Computed values

| Formula | System | Theory | Remark | Result |
|---|---|---|---|---|
| adsorbate-free W(110) | Co atom (in C5H5Co; bonded to 5 C, and to 4 W of the surface) of the adsorbed product of the step CoCp2 → Co(C5H5)* + C5H5*, surface coverage 0.88 nm⁻² | RPBE ΔSCF on r²SCAN+rVV10 geometries | its lab check passed, but had no case like this; its calibration, in a metal, may not carry over; the product may have lower forms; less sure for a transition metal in a compound | binding energy of the Co 2p3/2 photoemission line (zero at the Fermi level, calibrated using one measured line) 778.71 eV |
| adsorbate-free Co(0001) | surface Co atom (bonded to H and 9 Co; level with the adsorbate-free surface's top heavy atom; one of 3 alike) beside reacted HI (split into I (on Co) and H (on Co)), surface coverage 1.19 nm⁻² | RPBE ΔSCF on r²SCAN+rVV10 geometries | its lab check passed, but had no case like this; its calibration, in a metal, may not carry over; other products may be lower; about the mean of a spin-split line | binding energy of the Co 2p3/2 photoemission line (zero at the Fermi level, calibrated using one measured line) 778.16 eV |
| (101) surface of α-cristobalite SiO2 with a single-silanol density of 4.9 nm⁻² | Co atom (in CoHO2; bonded to O, and to 2 O of the surface) of the adsorbed product of the step O-Co(C5H5)* + H2O2 → O-Co(OOH)* + CpH (earlier: CoCp2 binds at O-H and loses Cp as CpH), surface coverage 0.61 nm⁻² | r²SCAN ΔSCF on r²SCAN+rVV10 geometries | its lab check passed, but had no case like this; its calibration, in a metal, may not carry over; the product may have lower forms; less sure, as electrons probably drifted into a level that the hole pulls down; about the mean of a spin-split line; functionals disagree widely; less sure for a transition metal in a compound | Co 2p3/2 binding energy (referenced to the vacuum level of the adsorbate-free surface, calibrated to one measured line) 787.03 eV |